First-principles data

When TaNb3P8 (tantalum niobium phosphide) in P1, no. 1 is calculated with M06-SX (remark: doubtful: it includes the strain energy of another functional's geometry), the excess enthalpy over a mechanical mixture of C2/m NbP2 and C2/m TaP2 is 0.021 meV per atom.